Computed values

Compound  Space group  Case  Method  Remark  Result
[TaOF5]²⁻(aq)  -  octahedral coordination, spin singlet  B3LYP-D4/C-PCM with no outer waters  -  shortest tantalum–fluorine bond length 1.973 Å; longest Ta–F bond distance 2.081 Å; bond length R(Ta–O_oxo) 1.796 Å
amorphous In-Zn-O with In:Zn = 1:3  -  O atom (bonded to 1 In and 3 Zn; 3.39 Å from the defect) at an O vacancy holding one H (charge -1; as H on metal; the missing O was bonded to 4 Zn; nearest metals Zn at 1.3 Å, Zn at 1.7 Å, Zn at 1.7 Å, Zn at 2.8 Å and In at 3.3 Å)  LAK on r2SCAN geometries  such values missed their lab check; a learned potential made the glass; it may ionize in a larger cell; metals trap two of the electrons, and in HSE06 such forms are almost never as stable as charge +1; includes a lasting rearrangement of the glass  ¹⁷O QCC (C_Q) 1.31 MHz
the reaction CH3* → CH2* + H* on Si-terminated Mo3Si(110)  -  -  r2SCAN+rVV10//rev-vdW-DF2  the same calculation in rev-vdW-DF2 missed its lab check  E_a from the adsorbed reactant 0.94 eV
the gas-phase dissociation TeCl3⁺ → TeCl2⁺ + Cl  -  -  ωB97M-V//ωB97X-D3(BJ)  not checked against measurements  ΔE of dissociation at 0 K 2.57 eV
MgO  Fm-3m  Br on O's site, charge +1, no free-carrier scattering, 1e20 defects/cm³  PBEsol (partly with r2SCAN force constants) + T-matrix and Boltzmann transport  the same calculation in r2SCAN missed its lab check on dopants that give free carriers; the defect's scattering is probably a little low  lattice thermal conductivity at 300 K with a boundary scattering length of 20 nm 15.2 W/m-K; lattice thermal conductivity at 300 K with a boundary scattering length of 100 nm 22.7 W/m-K; lattice thermal conductivity at 300 K with a boundary scattering length of 1000 nm 30.0 W/m-K
SiC (4H polytype, (0001) surface, one OH on every top Si)  -  etch step (*C)3Si(OH) + HBr(g) → (*C)3SiBr + H2O(g) (HBr replacing OH), 0.98 nm² surface cell  rev-vdW-DF2//r2SCAN+rVV10  not checked against measurements; on the hexagonally stacked one of this polytype's two terraces  reactant adsorption energy (negative if bound) -0.28 eV; relative energy of the separated products (separated reactants = 0) 0.45 eV; reaction energy from separated reactants to adsorbed products 0.00 eV; energy required to desorb the volatile reaction product 0.45 eV
solid Sn(dmae)2  -  molecular crystal, space group Aea2, 2 formula units per primitive cell  rev-vdW-DF2  this method missed its lab check on differences between like compounds; this functional's sublimation energies depend on the pseudopotentials  electronic sublimation energy (no vibrational corrections) 97.1 kJ/mol; ΔH_subl at T = 298 K 92.5 kJ/mol; crystal dissociation energy into unrelaxed monomers 99.9 kJ/mol; ΔE_relax (isolated molecule, crystal geometry → optimized geometry) -2.8 kJ/mol
bare Mo(110)  -  surface Mo atom (bonded to 10 Mo, and to Cl and Al of the adsorbate; 0.1 Å above the adsorbate-free surface's top heavy atom; one of 2 alike) beside reacted AlCl3 (split into AlCl (on Mo) and 2 × Cl (on Mo)), coverage 0.89 per nm²  r2SCAN+rVV10  other products may be lower  smallest bonded Mo–Mo distance 2.67 Å; longest Mo-Mo bond distance 3.23 Å; molybdenum–chlorine bond distance to the adsorbate 2.56 Å; molybdenum–aluminum bond distance to the adsorbate 2.65 Å